DFT results

With LDA, we obtain for the (110) surface plane of IrO4Ru [I4_1md] (d_slab = 11.2 Å) a vacuum work function of 5.9 eV.

Calculations on the (100) surface of Ni7Al [I4/mmm] (3.5 Å film) with r²SCAN+rVV10 yield a vacuum work function of 4.9 eV.

Calculations on the (110) surface of NiCuZnAl [P4mm] (4.1 Å film) with PBEsol yield a vacuum work function of 4.6 eV.

With PBEsol, we obtain for the (110) surface plane of GeLiLuNi [F-43m] (d_slab = 6.5 Å) a vacuum work function of 2.9 eV.

Calculations on the (100) surface plane of Al2Sc2Zn [P4/mbm] (d_slab = 9.8 Å) with HSE12s yield a vacuum work function of 3.5 eV.

Calculations on the (110) surface of NiSn6Bi [C2/m] (17.1 Å film) with HSE06 yield a vacuum work function of 4.2 eV.

With r²SCAN+rVV10, we obtain for the (101) surface plane of CrRh2 [I4/mmm] (d_slab = 12.9 Å) a vacuum work function of 4.6 eV.

With r²SCAN, we obtain for the (110) surface of MgRh3In2 [P4/mmm] (9.0 Å film) a vacuum work function of 4.4 eV.

With HSE06, we obtain for the (001) surface plane of HfIn6Zr5 [Immm] (d_slab = 13.2 Å) a vacuum work function of 3.9 eV.

With optPBE-vdW, we obtain for a slab model of the (101) surface of GaSiZr4 (around 8 Å in thickness, indices relative to the ordered structure's axes, outermost Ga exchanged for Cd) a vacuum work function of 3.8 eV.

With HSE06, we obtain for the (110) surface plane of NbRu4Y3 [P4/mmm] (d_slab = 4.6 Å) a vacuum work function of 2.9 eV.

Calculations on the (110) surface plane of AgAl3Co2 [P4/mmm] (d_slab = 10.0 Å) with PBEsol yield a vacuum work function of 4.8 eV.

Calculations on the (11-20) surface plane of CrMo2N4V [P-6m2] (d_slab = 4.1 Å) with HSE06 yield a vacuum work function of 4.1 eV.

Calculations on a slab model of the (001) surface of ordered Sc0.6Ga0.4N (approximately 8 Å thick, {110} in cubic notation, with antimony replacing the outermost nitrogen) with optB88-vdW yield a vacuum work function of 5.0 eV.

With r²SCAN+SOC, we obtain for the (100) surface plane of Mo4NbW [Cmm2] (d_slab = 9.5 Å) a vacuum work function of 4.0 eV.

Calculations on the (110) surface of DyAl [Pm-3m] (10.1 Å film) with PBEsol+U yield a vacuum work function of 3.2 eV.

Calculations on the (001) surface of Co4Ni5 [I4/mmm] (6.9 Å film) with r²SCAN+rVV10 yield a vacuum work function of 4.7 eV.

With r²SCAN+SOC, we obtain for the (001) surface plane of Mg2RhSr [Cmcm] (d_slab = 16.0 Å) a vacuum work function of 3.3 eV.

With N12, we obtain for the (11-20) surface of SrMgPd2 [R-3m] (4.5 Å film) a vacuum work function of 3.4 eV.

Calculations on the (100) surface of La5P4Sb [C2/m] (18.6 Å film) with vdW-DF-cx yield a vacuum work function of 2.6 eV.

Calculations on the (110) surface plane of La2Sr [I4/mmm] (d_slab = 13.2 Å) with HSE06 yield a vacuum work function of 2.6 eV.

Calculations on the (010) surface plane of orthorhombic gersdorffite (AsNiS) (d_slab = 16.8 Å) with PBEsol yield a vacuum work function of 4.9 eV.

With HSE06, we obtain for the (010) surface plane of AuCa3Pd2 [Cmmm] (d_slab = 14.8 Å) a vacuum work function of 2.7 eV.

With r²SCAN, we obtain for the (010) surface plane of Pd5Se [C2/m] (d_slab = 10.8 Å) a vacuum work function of 5.0 eV.

With r²SCAN+rVV10, we obtain for the (001) surface plane of MnNi2 [I4_1/amd] (d_slab = 10.8 Å) a vacuum work function of 4.6 eV.

With PBEsol, we obtain for the (11-20) surface plane of ordered Ba0.5Ca0.5As [P-6m2] (d_slab = 14.2 Å) a vacuum work function of 2.7 eV.

With HSE06, we obtain for the (100) surface of YPd2Zn4 [P42/mnm] (11.0 Å film) a vacuum work function of 4.0 eV.

With N12, we obtain for the (100) surface of La3Ni2Ge2 [Immm] (8.5 Å film) a vacuum work function of 2.7 eV.

With SG4, we obtain for the (100) surface of UBC [Cmcm] (7.2 Å film) a vacuum work function of 3.3 eV.

Calculations on the (100) surface plane of Ga2Ni5Sb [I4/mmm] (d_slab = 9.3 Å) with LDA yield a vacuum work function of 4.9 eV.

Calculations on a slab model of the (001) surface of BaCuSe2 (around 9 Å in thickness, indices relative to the ordered structure's axes, outermost Se exchanged for S) with r²SCAN yield a vacuum work function of 4.5 eV.

Calculations on the (0001) surface of AgCu8 [R-3] (6.3 Å film) with r²SCAN+SOC yield a vacuum work function of 4.8 eV.